Simulation summary

With PBEsol, we obtain for NiBe2 (space group P-3m1, No. 164) a modulus of rigidity of 120 GPa and an elastic modulus of 293 GPa. Calculations on phosphorus pentasulfide (P4S10) (space group Cc, No. 9) with r²SCAN+D4 yield a compression modulus of 5 GPa. With r²SCAN+rVV10, we obtain for ErH2(BH4) (space group P-1) (remark: 4f moments left out) a net magnetic moment μ of 0.00 Bohr magnetons per atom. Calculations on PdHf2O6 (space group P212121) with r²SCAN yield a calculated smallest direct band-gap energy E_g,dir of 2.16 eV.